Calculated properties

Crystal  Space group  System  Theory  Result
Sn7Ge4Si  P3m1  neutral silicon on the germanium site (Si_{Ge}) (site 1 of 4), 36-site supercell  r²SCAN  DOS within ~0.4 eV of E_F 0.098 states/eV per atom
RhAg2Zn5(100) surface  I4/mmm  3.9 Å thin film  HSE  calculated electronic band gap 0.00 eV